Computed values

## Cs2PbCoBr6 (C2/m)
r2SCAN+U+rVV10 results
calculated minimum direct band gap: 2.47 eV
calculated band gap with SOC: 2.41 eV

## Ti5Co4Au (P4/mmm)
r2SCAN results
absorptive part of the interband relative permittivity at 0.5 eV: 73
absorptive part of the interband relative permittivity at 0.75 eV: 39
absorptive part of the interband relative permittivity at 1 eV: 22
absorptive part of the interband relative permittivity at 1.25 eV: 15
absorptive part of the interband relative permittivity at 1.5 eV: 18
absorptive part of the interband relative permittivity at 2 eV: 16

## CsTaBr6 (cesium hexabromotantalate(V)) (F-43m, cubic)
r2SCAN+rVV10 results
calculated Eg^dir (with SOC): 2.02 eV

## orthorhombic barium carbonate (Pnma, orthorhombic)
r2SCAN results
heat of formation: -2.45 eV per atom
measured: formation enthalpy -1218.8 kJ/mol, or -2.5264 eV/atom (witherite, 298.15 K)

## Zr2Au2Ga3 (Cmcm, orthorhombic)
r2SCAN results
average Bader charge of Zr: 1.39 e
average Bader charge of Au: -0.82 e
average Bader charge of Ga: -0.38 e

## Sc3Ir2 (P-3m1, trigonal)
r2SCAN results
Sc 3d electron count per atom (filled states): 1.8
occupied Sc 3d band centre relative to EF: -2.22 eV
Ir 5d electron count per atom (filled states): 8.2
occupied Ir 5d band centre relative to EF: -2.73 eV

## CaAg(SO4)2 (P-1, triclinic)
r2SCAN results
highest spin moment in any atom-centred sphere: 0.45 μ_B

## Cm4Se7S (P1)
r2SCAN results
total moment μ_tot: 0.00 μB per formula unit